At the DFT (r2SCAN) level, In2Al5As4Bi3 (space group R3m) (+0.8% uniaxial strain along [1-100]) shows an average transverse strain of -0.200 %.
According to DFT (r2SCAN), trigonal InAl2N3 (space group P-3m1, no. 164) (+2% axial strain in the [1-100] direction) has an average transverse strain of -0.424 %.
At the HSE06+D3 level, trigonal BiTeF (space group P3m1, no. 156) (-0.8% axial strain in the [11-20] direction) shows an average transverse strain of 1.468 %.
At the r2SCAN+D3(BJ) level, Sn3Se4Te2 (space group P-3m1) (-0.8% uniaxial strain along [11-20]) shows an average transverse strain of 0.284 %.